Computed values

[MACE-MPA-0+D3(BJ) (machine-learned potential)] AgP2 (P21/c), (001) surface, 10.7 Å film: surface energy = 1.2 J/m2
[CHGNet 0.3.0 (machine-learned potential)] C54 TiSi2 (Fddd), (010) surface, 10.2 Å film: surface energy = 1.1 J/m2
[GGA-PBEsol] BaNiS2 (P4/nmm), (100) surface, 4.3 Å film: mean nearest-neighbor separation = 2.384 Å, separation of the film's two opposite outermost atomic planes = 2.458 Å, shortest interatomic distance = 2.190 Å
[vdW-DF-cx] SnSiO4 (Cmmm), In substituting for Sn, 1 in 4 (remark: doubtful: it includes the strain energy of another functional's geometry): substitution energy = 1.6 eV
[GGA-PBEsol] hexagonal close-packed ruthenium, (0001) slab, 12.9 Å film: WF = 5.2 eV [measured: work function = 5.52 eV (single crystal, (0001) face, photoemission)]
[PET-OMat-S (machine-learned potential)] BaAg₂TiS₄ (No. 23): lowest optical-branch frequency at the BZ center (negative for an imaginary mode) = 36.14 cm-1
[GGA-PBE] Mg₂CdZn₂S₅ (No. 160), (112̄0) slab, 7.9 Å film: computed minimum direct energy gap = 2.563 eV
[HSE06@PBE] SnGeSe2 (Pmc21): computed minimum direct energy gap = 1.392 eV